Computed values

When Si8GeC5Sn2 (P3m1) is calculated with PBE (remark: doubtful: the cell and its end members may not have kept one structure), the energy of mixing from Si4Ge3Sn and Si4C3Sn in the P3m1 structure is 29.29 meV/atom.

We ran PBE on trigonal Si8Ge3C3Sn2 (P3m1) (remark: doubtful: the cell and its end members may not have kept one structure) and found that its energy of mixing from Si4Ge3Sn and Si4C3Sn in the P3m1 structure is 132.3 meV/atom.

When trigonal Si4Ge2CSn (P3m1) is calculated with MACE-MPA-0 (machine-learned potential) (remark: doubtful: the cell and its end members may not have kept one structure), the energy of mixing from Si4Ge3Sn and Si4C3Sn in the P3m1 structure is 113.8 meV/atom.

When monoclinic ordered Si2Ge0.5Sn0.5C (Cm) is calculated with r²SCAN (remark: doubtful: it includes the strain energy of another functional's geometry), the energy of mixing from Si4Ge3Sn and Si4C3Sn in the P3m1 structure is 101.2 meV/atom.